DFT results

| Compound | Space group | Method | Result |
|---|---|---|---|
| NiNb2O10S2 | No. 2 | r2SCAN+DMFT at 600 K with no U on the anions | photon energy at which an insulator's absorption reaches 5 per μm by DMFT 3.2 eV; solar absorptance of a 200 nm film by DMFT 4.6 %; absorption coefficient at 633 nm by DMFT 0.0 per μm; reflectance at 633 nm by DMFT 13 %; gap of the paramagnet in DMFT's optics 2.9 eV |
| BaCdBi2 | I4/mmm | r²SCAN | net magnetic moment 0.00 μB per atom |
| Sm2C3N6 | No. 12 | HSE | density 4.67 g/cm³; energy above competing phases -219 meV/atom |
| Rh6LaSi4 | No. 187 | r²SCAN | shear modulus 95 GPa; Young's modulus 249 GPa |